rhombohedral GeTe, temperature: 300, bands: hse06, carriers: holes, doping: 19 by strained cells' levels (r2SCAN, without spin-orbit coupling) → deformation potential constant for holes 3.7 eV
rhombohedral P4Se3 (space group R3m), temperature: 600, bands: hse06, carriers: holes, doping: 21 by strained cells' levels (r2SCAN, without spin-orbit coupling) → deformation potential constant for holes 1.2 eV
monoclinic AgCuZn2Au2Si2Te8 (space group P2) by strained cells' levels (r2SCAN, without spin-orbit coupling) → deformation potential constant for holes 2.5 eV
orthorhombic ZnSnAsP (space group I212121) by strained cells' levels (r2SCAN, without spin-orbit coupling) → deformation potential constant for holes 1.8 eV
stannite CuZn2GaSe4 (space group I-42m) by strained cells' levels (r2SCAN, without spin-orbit coupling) → deformation potential constant for holes 1.5 eV
ReTeS (space group F-43m), temperature: 600, bands: hse06, carriers: holes, doping: 19 by strained cells' levels (r2SCAN, without spin-orbit coupling) → deformation potential constant for holes 1.8 eV
orthorhombic AgCu3O2 (space group Cmce), temperature: 600, bands: hse06, carriers: holes, doping: 19 by strained cells' levels (r2SCAN, without spin-orbit coupling) → deformation potential constant for holes 4.1 eV
monoclinic Pt2SnSiSe2 (space group P21), temperature: 900, bands: hse06, carriers: holes, doping: 19 by strained cells' levels (r2SCAN, without spin-orbit coupling) → deformation potential constant for holes 1.9 eV
BiRuTe (space group P21/c), temperature: 600, bands: hse06, carriers: holes, doping: 19 by strained cells' levels (r2SCAN, without spin-orbit coupling) → deformation potential constant for holes 1.3 eV
wurtzite BeTe, temperature: 300, bands: hse06, carriers: holes, doping: 19 by strained cells' levels (r2SCAN, without spin-orbit coupling) → deformation potential constant for holes 2.5 eV
AgSe (space group Pbca), temperature: 300, bands: hse06, carriers: holes, doping: 19 by strained cells' levels (r2SCAN, without spin-orbit coupling) → deformation potential constant for holes 3.3 eV
triclinic Na2Ni3O7 (space group P-1), temperature: 600, bands: hse06, carriers: holes, doping: 19 by strained cells' levels (r2SCAN, without spin-orbit coupling) → deformation potential constant for holes 1.8 eV
CaSn4Te5 (space group I4/m), temperature: 600, bands: hse06, carriers: holes, doping: 19 by strained cells' levels (r2SCAN, without spin-orbit coupling) → deformation potential constant for holes 2.2 eV
orthorhombic CuAsTeSe (space group Pnma), temperature: 600, bands: hse06, carriers: holes, doping: 19 by strained cells' levels (r2SCAN, without spin-orbit coupling) → deformation potential constant for holes 0.8 eV
triclinic Cu3AgP8 (space group P1), temperature: 600, bands: hse06, carriers: holes, doping: 19 by strained cells' levels (r2SCAN, without spin-orbit coupling) → deformation potential constant for holes 2.8 eV
monoclinic BaSn7S8 (space group Cm), temperature: 600, bands: hse06, carriers: holes, doping: 19 by strained cells' levels (r2SCAN, without spin-orbit coupling) → deformation potential constant for holes 3.2 eV
orthorhombic Sn3Te2Se (space group Pnma), temperature: 900, bands: hse06, carriers: holes, doping: 19 by strained cells' levels (r2SCAN, without spin-orbit coupling) → deformation potential constant for holes 2.6 eV
rhombohedral Bi2SeS2 (space group R3m) by strained cells' levels (r2SCAN, without spin-orbit coupling) → deformation potential constant for holes 4.4 eV
orthorhombic MgCd3Sb8 (space group C222), temperature: 600, bands: hse06, carriers: holes, doping: 19 by strained cells' levels (r2SCAN, without spin-orbit coupling) → deformation potential constant for holes 1.2 eV
rhombohedral InSbSi2Te6 (space group R3), temperature: 600, bands: hse06, carriers: holes, doping: 19 by strained cells' levels (r2SCAN, without spin-orbit coupling) → deformation potential constant for holes 1.6 eV
cubic Bi2Nb3Te5 (space group I-43m), temperature: 600, bands: hse06, carriers: holes, doping: 19 by strained cells' levels (r2SCAN, without spin-orbit coupling) → deformation potential constant for holes 1.5 eV
rhombohedral LiHfZrIr2CuSn2 (space group R3m), temperature: 600, bands: hse06, carriers: holes, doping: 19 by strained cells' levels (r2SCAN, without spin-orbit coupling) → deformation potential constant for holes 1.3 eV
Tl2CaTe2 (space group R-3m), temperature: 600, bands: hse06, carriers: holes, doping: 19 by strained cells' levels (r2SCAN, without spin-orbit coupling) → deformation potential constant for holes 2.7 eV
triclinic Mg3Cd5Sb8 (space group P1), temperature: 900, bands: hse06, carriers: holes, doping: 19 by strained cells' levels (r2SCAN, without spin-orbit coupling) → deformation potential constant for holes 1.2 eV
triclinic GaSe3 (space group P-1), temperature: 900, bands: hse06, carriers: holes, doping: 19 by strained cells' levels (r2SCAN, without spin-orbit coupling) → deformation potential constant for holes 1.1 eV
rhombohedral ZrIBr (space group R3m), temperature: 900, bands: hse06, carriers: holes, doping: 19 by strained cells' levels (r2SCAN, without spin-orbit coupling) → deformation potential constant for holes 0.6 eV
SrY2Te4 (space group P2/m) by strained cells' levels (r2SCAN, without spin-orbit coupling) → deformation potential constant for holes 2.3 eV
Sn3S4 (space group C2/m) by strained cells' levels (r2SCAN, without spin-orbit coupling) → deformation potential constant for holes 2.4 eV
rhombohedral SnGeTe2 (space group R3m), temperature: 900, bands: hse06, carriers: holes, doping: 19 by strained cells' levels (r2SCAN, without spin-orbit coupling) → deformation potential constant for holes 3.1 eV
monoclinic ZnTeO4 (space group P2/c) by strained cells' levels (r2SCAN, without spin-orbit coupling) → deformation potential constant for holes 3.0 eV
tetragonal AgInTe2 (space group I-42d), temperature: 900, bands: hse06, carriers: holes, doping: 19 by strained cells' levels (r2SCAN, without spin-orbit coupling) → deformation potential constant for holes 2.8 eV
triclinic OsMo2Te4 (space group P-1), temperature: 600, bands: hse06, carriers: holes, doping: 19 by strained cells' levels (r2SCAN, without spin-orbit coupling) → deformation potential constant for holes 2.3 eV